Simulation summary

Q: What does MACE-MPA-0 (machine-learned potential) give for MgNi2P2 (space group I4/mmm)?
A: The elastic constant C44 is 21.56 GPa, the Poisson's ratio (Hill average) is 0.391, the longitudinal speed of sound in a polycrystal is 5.769 km/s, the transverse speed of sound in a polycrystal is 2.443 km/s and the elastic Debye temperature is 346.5 K.

Q: What does PET-OMat-S+D3(BJ) (machine-learned potential) give for rhombohedral Rb5CuSb2 (space group R-3m)?
A: The elastic constant C44 is 3.45 GPa, the Poisson's ratio (Hill average) is 0.308, the longitudinal speed of sound in a polycrystal is 2.481 km/s, the transverse speed of sound in a polycrystal is 1.308 km/s and the elastic Debye temperature is 128.7 K.

Task: estimate the r2SCAN result for tetragonal MnCo3Ga4 (space group P4/mmm) (remark: doubtful).
Answer: elastic constant C44 105.2 GPa, Poisson's ratio (Hill average) 0.304, longitudinal speed of sound in a polycrystal 5.174 km/s, transverse speed of sound in a polycrystal 2.745 km/s and elastic Debye temperature 396.9 K

Task: estimate the PBEsol result for wurtzite AlSb.
Answer: elastic constant C44 22.73 GPa, Poisson's ratio (Hill average) 0.277, longitudinal speed of sound in a polycrystal 4.658 km/s, transverse speed of sound in a polycrystal 2.586 km/s and elastic Debye temperature 278.1 K
Experiment gives AlSb (F-43m) a longitudinal speed of sound of 4.85 km/s (298 K), a transverse speed of sound of 2.84 km/s and a Debye temperature of 292 K. Experiment gives AlSb (zincblende, F-43m) a Poisson's ratio of 0.33.

Task: estimate the PBEsol result for cubic ScZrRuCo (space group F-43m).
Answer: elastic constant C44 62.27 GPa, Poisson's ratio (Hill average) 0.317, longitudinal speed of sound in a polycrystal 5.737 km/s, transverse speed of sound in a polycrystal 2.971 km/s and elastic Debye temperature 395.0 K

Q: What does PET-OMat-S (machine-learned potential) give for tetragonal Sc4CS3 (space group I4/mmm)?
A: The elastic constant C44 is 53.22 GPa, the Poisson's ratio (Hill average) is 0.226, the longitudinal speed of sound in a polycrystal is 7.385 km/s, the transverse speed of sound in a polycrystal is 4.395 km/s and the elastic Debye temperature is 566.4 K.

Task: estimate the PET-MAD-S 1.6 (machine-learned potential) result for NaPdTl2F6 (space group I4/mmm).
Answer: elastic constant C44 17.85 GPa, Poisson's ratio (Hill average) 0.298, longitudinal speed of sound in a polycrystal 3.337 km/s, transverse speed of sound in a polycrystal 1.790 km/s and elastic Debye temperature 238.0 K

Q: What does PET-OMAD-S (machine-learned potential) give for rhombohedral Ba4N2HBr (space group R-3m)?
A: The elastic constant C44 is 20.53 GPa, the Poisson's ratio (Hill average) is 0.271, the longitudinal speed of sound in a polycrystal is 3.315 km/s, the transverse speed of sound in a polycrystal is 1.858 km/s and the elastic Debye temperature is 208.5 K.

Task: estimate the PBEsol result for tetragonal AgCuIn2Te4 (space group I-42m).
Answer: elastic constant C44 23.75 GPa, highest zone-centre vibration of the computed cell 175.9 cm⁻¹, Poisson's ratio (Hill average) 0.340, longitudinal speed of sound in a polycrystal 3.412 km/s, transverse speed of sound in a polycrystal 1.678 km/s and elastic Debye temperature 178.1 K

Q: What does PET-OMat-S (machine-learned potential) give for tetragonal TaCo2Al5 (space group I4/mmm)?
A: The elastic constant C44 is 101.7 GPa, the Poisson's ratio (Hill average) is 0.228, the longitudinal speed of sound in a polycrystal is 6.392 km/s, the transverse speed of sound in a polycrystal is 3.793 km/s and the elastic Debye temperature is 520.4 K.

Q: What does PET-OMat-S (machine-learned potential) give for trigonal Ba2Ca7 (space group P-31m)?
A: The elastic constant C44 is 5.38 GPa and the Poisson's ratio (Hill average) is 0.318.

Task: estimate the PET-OMat-S (machine-learned potential) result for Al2B6N5P3 (space group P3m1).
Answer: elastic constant C44 116.4 GPa and Poisson's ratio (Hill average) 0.229

Task: estimate the rev-vdW-DF2 result for rhombohedral HfSe2 (space group R-3m).
Answer: elastic constant C44 3.78 GPa and Poisson's ratio (Hill average) 0.283

Task: estimate the PET-OMat-S (machine-learned potential) result for tetragonal SrIr2As2 (space group I4/mmm).
Answer: elastic constant C44 6.58 GPa and Poisson's ratio (Hill average) 0.374

Task: estimate the SevenNet-0 (machine-learned potential) result for Cd2Zn2Se3Te (space group R3m).
Answer: elastic constant C44 12.99 GPa, Poisson's ratio (Hill average) 0.350, longitudinal speed of sound in a polycrystal 3.526 km/s, transverse speed of sound in a polycrystal 1.693 km/s and elastic Debye temperature 186.1 K

Q: What does PET-OMat-S (machine-learned potential) give for Hf2AgZn2 (space group P4/mbm)?
A: The elastic constant C44 is 75.73 GPa, the Poisson's ratio (Hill average) is 0.275, the longitudinal speed of sound in a polycrystal is 4.122 km/s, the transverse speed of sound in a polycrystal is 2.296 km/s and the elastic Debye temperature is 289.4 K.